Simulation summary

LAK on r²SCAN geometries predicts that an O atom (bonded to 1 In and 2 Ga; to 2 In and 2 Ga without the defect; 2.25 Å from the defect) at an O vacancy holding one H (charge +1; as H on metal; the missing O was bonded to 1 In and 2 Ga; nearest metals Ga at 1.9 Å, Ga at 2.1 Å, In at 2.3 Å, Zn at 2.8 Å and Zn at 3.1 Å) in glassy InGaZnO4 (remark: such values missed their lab check; a learned potential made the glass; includes a lasting rearrangement of the glass) has a quadrupole coupling C_Q of ¹⁷O of 4.85 MHz.